Within RPBE on r²SCAN+rVV10 geometries, a shorted capacitor of wurtzite Al0.67Sc0.33N (0001) on Pt(111) and under W-ended WN(0001) (8 cation planes thick, ordered alloy with zigzag chains of the rarer cation, fcc Pt and NiAs-type WN strained to fit the film, abrupt single-domain model, polarized away from the top interface) (remark: the same calculation in HSE06 missed its lab check) is found to have an EC − EF at the interface that the polarisation points away from of 0.63 eV, an electron injection barrier at the electrode to which the polarization points of 2.01 eV, a hole Schottky barrier height with polarization pointing away from the interface of 2.43 eV and a Φp (P pointing toward the interface) of 1.05 eV.

an orthorhombic (Pca2_1) Hf₀.₅Zr₀.₅O₂(001) ferroelectric capacitor with W(110) electrodes at zero bias (8 cation planes thick, ordered alloy, bcc W strained to fit the film, single domain, polarization counted from cubic fluorite, with Sn in place of all the outermost cations at its top interface, polarized away from the top interface) was studied in PBEsol on r²SCAN+rVV10 geometries (remark: the same calculation in HSE06 missed its lab check; an interface reacted), where its EC − EF at the interface that the polarisation points away from equals 2.08 eV, its electron injection barrier at the electrode to which the polarization points equals 1.81 eV, its hole Schottky barrier height with polarization pointing away from the interface equals 1.97 eV and its Φp (P pointing toward the interface) equals 2.23 eV.

Within LDA on r²SCAN+rVV10 geometries, an orthorhombic (Pca2_1) HfO₂(111) ferroelectric capacitor with Ru(0001) electrodes at zero bias (6 cation planes thick, hcp Ru strained to fit the film, abrupt single-domain model, polarization counted from cubic fluorite, with 1 O added for each outermost cation at its top interface, polarized toward the top interface) (remark: the same calculation in HSE06 missed its lab check) is found to have an EC − EF at the interface that the polarisation points away from of 1.80 eV, an electron injection barrier at the electrode to which the polarization points of 2.56 eV, a hole Schottky barrier height with polarization pointing away from the interface of 2.50 eV and a Φp (P pointing toward the interface) of 1.73 eV.

the TiN/Al₀.₆₇Sc₀.₃₃N/TiN stack in short circuit ((0001)-oriented wurtzite film, Ti-terminated (111) electrodes) (8 cation planes thick, ordered alloy with zigzag chains of the rarer cation, rock-salt TiN strained to fit the film, abrupt single-domain model, with 1/3 H added for each outermost cation at its top interface, polarized toward the top interface) was studied in HSE06 band edges on the r²SCAN+rVV10 line-up (remark: this method missed its lab check; the electrode is strained by up to 5.6%), where its EC − EF at the interface that the polarisation points away from equals 1.05 eV, its electron injection barrier at the electrode to which the polarization points equals 1.80 eV, its hole Schottky barrier height with polarization pointing away from the interface equals 3.24 eV and its Φp (P pointing toward the interface) equals 2.48 eV.

a shorted capacitor of tetragonal (P4mm) KNbO3 (001) between Ni-ended NiAl(001) electrodes (16 cation planes thick, ending in NbO2 below and KO above, CsCl-type NiAl strained to fit the film, abrupt single-domain model, polarized toward the top interface) was studied in PBEsol on r²SCAN+rVV10 geometries (remark: the same calculation in HSE06 missed its lab check; sensitive to the k-mesh; carriers spilled into the film in r2SCAN+rVV10, so barriers and fields reflect a pinned band edge, not the interface), where its EC − EF at the interface that the polarisation points away from equals -0.14 eV, its electron injection barrier at the electrode to which the polarization points equals -0.25 eV, its hole Schottky barrier height with polarization pointing away from the interface equals 1.69 eV and its Φp (P pointing toward the interface) equals 1.80 eV.

Within HSE06 band edges on the r²SCAN+rVV10 line-up, an orthorhombic (Pca2_1) Hf₀.₅Zr₀.₅O₂(111) ferroelectric capacitor with Ru(0001) electrodes at zero bias (6 cation planes thick, ordered alloy, hcp Ru strained to fit the film, abrupt single-domain model, polarization counted from cubic fluorite, with V in place of all the outermost cations and 1/2 O added for each outermost cation at its top interface, polarized toward the top interface) (remark: this method missed its lab check; sensitive to spin; the film became distorted at an interface) is found to have an EC − EF at the interface that the polarisation points away from of 2.33 eV, an electron injection barrier at the electrode to which the polarization points of 3.05 eV, a hole Schottky barrier height with polarization pointing away from the interface of 3.41 eV and a Φp (P pointing toward the interface) of 2.68 eV.

a wurtzite GaN (0001) film sandwiched between short-circuited IrO₂-terminated SrIrO₃(001) electrodes (8 cation planes, cubic perovskite SrIrO₃ electrodes strained to the film, single domain) was studied in PBEsol with a finer k-mesh on r²SCAN+rVV10 geometries (remark: the same calculation in HSE06 missed its lab check; an electrode reconstructed; an interface reacted; sensitive to spin; in GaN, electron barriers came out too high and hole barriers too low), where its EC − EF at the interface that the polarisation points away from equals 0.95 eV, its electron injection barrier at the electrode to which the polarization points equals 0.78 eV, its hole Schottky barrier height with polarization pointing away from the interface equals 0.97 eV and its Φp (P pointing toward the interface) equals 1.14 eV.

Within PBEsol with a finer k-mesh on r²SCAN+rVV10 geometries, a short-circuited Pt(111)/wurtzite Al₀.₆₇Sc₀.₃₃N(0001)/Pt(111) capacitor (8 cation monolayers, zigzag cation ordering, fcc Pt electrodes strained to the film's in-plane lattice, abrupt single-domain, electrode metal of the first plane at the top interface swapped for Ru, P pointing from the bottom interface toward the top one) (remark: the same calculation in HSE06 missed its lab check) is found to have an EC − EF at the interface that the polarisation points away from of 1.51 eV, an electron injection barrier at the electrode to which the polarization points of 1.52 eV, a hole Schottky barrier height with polarization pointing away from the interface of 1.29 eV and a Φp (P pointing toward the interface) of 1.27 eV.

a shorted capacitor of wurtzite Al0.75Y0.25N (0001) between Hf(0001) electrodes (8 cation planes thick, ordered alloy with zigzag chains of the rarer cation, hcp Hf strained to fit the film, single domain) was studied in PBEsol on r²SCAN+rVV10 geometries (remark: the same calculation in HSE06 missed its lab check; the electrode is strained by up to 5.0%; an interface reacted; a band edge may be pinned at the Fermi level), where its EC − EF at the interface that the polarisation points away from equals 0.16 eV, its electron injection barrier at the electrode to which the polarization points equals 0.70 eV, its hole Schottky barrier height with polarization pointing away from the interface equals 2.57 eV and its Φp (P pointing toward the interface) equals 2.03 eV.

a shorted capacitor of tetragonal (P4mm) PbZr0.5Ti0.5O3 (001) between Au(001) electrodes (16 cation planes thick, ending in (Zr,Ti)O2 below and PbO above, ordered alloy, fcc Au strained to fit the film, abrupt single-domain model, polarized away from the top interface) was studied in r²SCAN+rVV10 (remark: the same calculation in HSE06 missed its lab check; sensitive to the k-mesh), where its EC − EF at the interface that the polarisation points away from equals 2.37 eV, its electron injection barrier at the electrode to which the polarization points equals 0.75 eV, its hole Schottky barrier height with polarization pointing away from the interface equals 0.46 eV and its Φp (P pointing toward the interface) equals 2.08 eV.

Within PBEsol on r²SCAN+rVV10 geometries, a zero-bias junction of FE Hf₀.₅Zr₀.₅O₂(001) (Pca2_1) with Ta-terminated TaN(111) on both sides (8 cation planes thick, ordered alloy, rock-salt TaN strained to fit the film, abrupt single-domain model, polarization counted from cubic fluorite, with 1/2 O removed and 1/2 N added for each outermost cation at its top interface, polarized toward the top interface) (remark: the same calculation in HSE06 missed its lab check; an electrode reconstructed; a band edge is near the Fermi level in r2SCAN+rVV10, so carriers may spill into the film; electrons in the film probably pin an interface's barrier) is found to have an EC − EF at the interface that the polarisation points away from of 0.76 eV, an electron injection barrier at the electrode to which the polarization points of 0.19 eV, a hole Schottky barrier height with polarization pointing away from the interface of 3.26 eV and a Φp (P pointing toward the interface) of 3.84 eV.

a short-circuited Rh(111)/wurtzite Al₀.₈₆B₀.₁₄N(0001)/Rh(111) capacitor (film: 8 cation layers, single domain, alloy ordering: zigzag minority-cation chains, electrodes: FCC Rh strained to film, interfaces: abrupt) was studied in HSE06 band edges on the r²SCAN+rVV10 line-up (remark: this method missed its lab check), where its EC − EF at the interface that the polarisation points away from equals 3.85 eV, its electron injection barrier at the electrode to which the polarization points equals 2.94 eV, its hole Schottky barrier height with polarization pointing away from the interface equals 1.97 eV and its Φp (P pointing toward the interface) equals 2.88 eV.

Within PBEsol with a finer k-mesh on r²SCAN+rVV10 geometries, the TaC/Al₀.₇₅Y₀.₂₅N/TaC stack in short circuit ((0001)-oriented wurtzite film, C-terminated (111) electrodes) (8 cation layers thick, ordered alloy with minority cations in zigzag chains, rock-salt TaC strained to match the film, abrupt interfaces, single domain) (remark: the same calculation in HSE06 missed its lab check; the electrode is strained by up to 6.2%) is found to have an EC − EF at the interface that the polarisation points away from of 0.84 eV, an electron injection barrier at the electrode to which the polarization points of 1.66 eV, a hole Schottky barrier height with polarization pointing away from the interface of 1.88 eV and a Φp (P pointing toward the interface) of 1.06 eV.

Within r²SCAN+rVV10, a zero-bias junction of FE Hf₀.₅Zr₀.₅O₂(001) (Pca2_1) with Ti-terminated TiN(111) on both sides (8-cation-plane film, ordered alloy, TiN (rock salt) strained in-plane to the film, abrupt interfaces, single domain, P referenced to cubic fluorite, top interface short of 1/2 O per outermost cation, P pointing toward the top interface) (remark: the same calculation in HSE06 missed its lab check; the film became distorted at an interface) is found to have an EC − EF at the interface that the polarisation points away from of 0.98 eV and an electron injection barrier at the electrode to which the polarization points of 0.45 eV.

Within RPBE on r²SCAN+rVV10 geometries, the VN/Zn₀.₆₇Mg₀.₃₃O/VN stack in short circuit ((0001)-oriented wurtzite film, V-terminated (111) electrodes) (single-domain film 8 cation planes thick, less abundant cation ordered in zigzag chains, VN in the rock-salt structure strained to match the film) (remark: the same calculation in HSE06 missed its lab check; an electrode reconstructed; an interface reacted; carriers spilled into the film in r2SCAN+rVV10, so barriers and fields reflect a pinned band edge, not the interface) is found to have an EC − EF at the interface that the polarisation points away from of -1.18 eV, an electron injection barrier at the electrode to which the polarization points of 0.32 eV, a hole Schottky barrier height with polarization pointing away from the interface of 2.98 eV and a Φp (P pointing toward the interface) of 1.48 eV.

the CoSi₂/Ga₀.₆₇Sc₀.₃₃N/CoSi₂ stack in short circuit ((0001)-oriented wurtzite film, Si-terminated (111) electrodes) (8-cation-plane film, zigzag-chain ordered alloy, fluorite CoSi₂ electrodes strained in-plane to match the film, sharp interfaces, single domain) was studied in PBEsol on r²SCAN+rVV10 geometries (remark: the same calculation in HSE06 missed its lab check), where its EC − EF at the interface that the polarisation points away from equals 0.66 eV, its electron injection barrier at the electrode to which the polarization points equals 1.22 eV, its hole Schottky barrier height with polarization pointing away from the interface equals 2.39 eV and its Φp (P pointing toward the interface) equals 1.83 eV.